Simulation summary

[collision-limit rate theory on CCSD(T)//ωB97X-D3(BJ)] gas-phase ligand exchange CuI + SiH3N(CH3)2 → Cu(N(CH3)2) + SiH3I (remark: not checked against measurements; no saddle was found, and the real rate may be far lower; the pair may be trapped as a complex): log10 k∞ at 100 °C (upper limit, k∞ in cm³ molecule⁻¹ s⁻¹) = -30.9, log10 k∞ at 200 °C (upper limit, k∞ in cm³ molecule⁻¹ s⁻¹) = -26.2, log10 k∞ at 300 °C (upper limit, k∞ in cm³ molecule⁻¹ s⁻¹) = -23.2, log10 k∞ at 400 °C (upper limit, k∞ in cm³ molecule⁻¹ s⁻¹) = -21.1
[PBE0-D3(BJ)] gaseous AlH3(C2H4): permanent dipole moment = 2.86 D, HOMO level = -7.92 eV, calculated frontier orbital energy gap = 6.55 eV, ZPE correction to the electronic energy = 192.1 kJ/mol, standard entropy S° at 298 K = 307 J/(mol K), strongest infrared absorption peak, harmonic wavenumber = 719 cm⁻¹
[scalar-relativistic CCSD(T)] an isolated pair of neutral Ru and In atoms, lowest electronic state found, relative to the separate atoms (remark: not checked against measurements): interaction energy at a separation of 2 Å = 1.194 eV, interaction energy at a separation of 2.2 Å = -0.959 eV, interaction energy at a separation of 2.4 Å = -1.666 eV
[LAK] extra O atom at an interstitial site in a stack of amorphous HfO2 between TaN(001) electrodes, 2.1 angstrom from the electrode's outer atomic plane at interface no. 1, 8.0×10¹³ per square centimetre (remark: one site in one model): defect-to-electrode electron transfer (Bader charge analysis) = -0.66, net atomic charge of O from Bader analysis = -1.38 e
[r2SCAN] boron nitride (F-43m), negative Frank partial dislocation, Burgers vector b = 1/3⟨111⟩, dislocation line ∥ ⟨110⟩, stacking fault plane (111), most stable core found, periodic dipole array, core–core distance 12 Å (remark: not checked against measurements): (ΔV/V_bulk)_min of the atomic Voronoi cells at the N core = -9.1 %, max[(V_Voronoi − V_bulk)/V_bulk] over atoms at the N core = 25.2 %
[CCSD(T)//ωB97X-D3(BJ)] the gas-phase ion-pair formation e⁻ + C2H3F → CH2=CF⁺ + H⁻ + e⁻, parent molecule: fluoroethylene (remark: not checked against measurements): reaction threshold energy from thermochemistry at 0 K = 12.88 eV
[HSE06-D3(BJ)//r2SCAN+rVV10] amorphous SiO2 with 1.4 free OH per nm², reaction Si* + TaCl5(g) → [1 Ta in Si's place, with 1 Cl adsorbed]* + SiCl4(g) at a top Si atom (originally bonded to 4 O), 1.45 nm² cell (remark: not checked against measurements; one patch of a glass that a learned potential made; the site is in a strained three-membered ring; the surface is metastable, as it has a lower form): reaction energy ΔE of the surface conversion = -0.35 eV
[transition-state theory on r2SCAN+rVV10] bare W(110) surface, reaction Hf(MeCp)2Me(OMe) → C14H19HfO* + H* (by C-H scission; Hf(MeCp)2Me(OMe) = methoxo(methyl)bis(methylcyclopentadienyl)hafnium) at a full inhibitor layer of 3-hexyne (bound by hexyne → C6H9* + ½ H2; 3.4 per nm²), 1.48 nm² surface unit cell, gas-phase pressure of 10 Pa (remark: not checked against measurements; a product has no bond to the surface, and might desorb; with estimated vibrations): log10 of the reverse rate constant in s⁻¹ at 250 °C = 3.7
[HSE06 ΔSCF on r2SCAN+rVV10 geometries] Al2O3(0001) (α phase, clean surface), surface Al atom (bonded to 5 O; 1.6 Å below the adsorbate-free surface's top heavy atom; one of 2 alike) beside intact adsorbed MoOCl4, surface coverage 0.73 nm⁻² (remark: its lab check passed, but had no case like this; partly dissociated, with a bond stretched by over 18%; its calibration, in a metal, may not carry over; a bond of the surface opens): Al 2p3/2 core ionization energy (relative to the vacuum level of the surface with no adsorbate, calibrated using one experimental peak) = 78.60 eV
[HSE06] an O vacancy with added 2 H near the interface of amorphous SiO2 on amorphous InGaZnO4 (model 2), 0.5 Å into the amorphous InGaZnO4 from interface 2 (remark: one site in one model; the defect moves or rebonds away from this site; a lower structure may be missing; the passivant doesn't stay bonded at the defect; a nearby site is lower; a lower state of another sort isn't counted; includes a wider rearrangement of the stack; an unsure charge correction; not checked against measurements): passivation reaction energy referenced to H2 molecules, with the Fermi level at mid-gap of amorphous InGaZnO4 (negative = exothermic) = -2.55 eV
[r2SCAN] yttrium-doped wurtzite AlN (16.7% of cation sites), zero external stress, random alloy modelled by one Al40Y8N48 SQS, no domain walls (remark: the same calculation in r2SCAN+rVV10 missed its lab check): piezoelectric tensor component d33 = 9.1 pm/V, piezoelectric tensor component d31 = -3.9 pm/V, piezoelectric tensor component d15 = -3.9 pm/V, d33,f with in-plane substrate clamping, along c = 5.98 pm/V
[r2SCAN] amorphous mixed oxide of indium, gallium and zinc in the atomic proportions 2:3:1, H atom (of a hydroxyl; nearest O at 0.990 and 1.62 Å; its O has Ga at 1.86 Å (which has 4 O), Ga at 2.18 Å (5 O)) at interstitial H (charge -1; as a hydroxyl; nearest metals Ga at 2.5 Å, Ga at 2.6 Å, Ga at 2.6 Å, In at 2.9 Å and In at 2.9 Å) (remark: such values missed their lab check, which had only other elements; a learned potential made the glass; it may ionize in a larger cell; metals trap two of the electrons, and in HSE06 such forms are almost never as stable as charge +1): ²H quadrupole coupling C_Q (eQV_zz/h) = 0.212 MHz, electric-field-gradient (EFG) asymmetry η = 0.05